Computed values

low-density a-InGaZnO4 (ρ = 5.24 g/cm³), Zn atom (bonded to 3 O; to 4 O without the defect; 2.28 Å from the defect) at an O vacancy (charge +2; the missing O was bonded to 2 Ga and 1 Zn; nearest metals Ga at 2.2 Å, Zn at 2.3 Å, Ga at 2.6 Å, Zn at 3.0 Å and Ga at 3.3 Å); r²SCAN (remark: such values missed their lab check; a learned potential made the glass; the structure isn't a minimum in HSE06; includes a lasting rearrangement of the glass); ⁶⁷Zn quadrupole coupling C_Q (eQV_zz/h): 44.4 MHz; electric field gradient asymmetry parameter: 0.23